Computed values

Sb2Al2P3As (space group Amm2, orthorhombic) by HSE03 -> computed band gap 0.00 eV